Simulation summary

When Cl at the Σ7 (321)[-111] symmetric tilt grain boundary in fcc Ir (one solute atom per 0.83 nm²) is calculated with RPBE (remark: the same calculation in r2SCAN missed its lab check), the energy change on moving the solute from a substitutional site in bulk Ir to the most stable segregation site is -2.05 eV.